First-principles data

| Crystal | Space group | System | Theory | Result |
|---|---|---|---|---|
| PbCd₄S₃Se₂ | I4mm | - | r2SCAN | formation energy per atom -0.63 eV per atom |
| Pt₂Ni₂CoRu₃ | I4mm | - | r2SCAN | cell volume per atom 13.0 Å³/atom |
| K₃Rb₃H₄Br₂ | C2 | - | HISS | cell volume per atom 30.3 Å³/atom |
| TaNbVN₃ | P3m1 | - | PET-OMAD-S (machine-learned potential) | cell volume per atom 10.0 Å³/atom |
| HfTiSnS₆ | P3m1 | - | LAK | calculated direct gap Eg,dir 1.010 eV |
| Sr₂Mn₂CP₂ | C2/m | - | PET-OMat-S (machine-learned potential) | cell volume per atom 17.9 Å³/atom |
| TaCoIrAl₅ | P2 | P2 site ordering | r2SCAN | cell volume per atom 14.4 Å³/atom |
| PtNiCu2Al6 | P3m1 | -0.5% biaxial strain in the (0001) plane | r2SCAN | lattice parameter a 4.115 Å; lattice parameter c 9.939 Å; mass density 6.183 g/cm3; mean NN distance 2.435 Å; minimum first-shell distance around Pt 2.483 Å; longest Pt bond length in the first coordination shell 2.851 Å |